First-principles data

We ran DD-RSH-CAM on Ruddlesden-Popper Ba₂SnO₄ and found that its theoretical smallest direct gap is 5.977 eV. We ran DD-r2SCANH on SO3 [P21/c] and found that its theoretical smallest direct gap is 10.20 eV and its median energy of the optical transitions is 16.14 eV. When tetragonal ordered Mg₀.₅Hg₀.₅GeP₂ [I4̄] is calculated with HSEsol, the theoretical smallest direct gap is 1.732 eV. When an atomically thin sheet of In₂Si₂P₃Br₃ (same cell size and shape as Al₂Si₂P₃Br₃) is calculated with GW (G0W0 from r2SCAN), the theoretical smallest direct gap is 2.936 eV.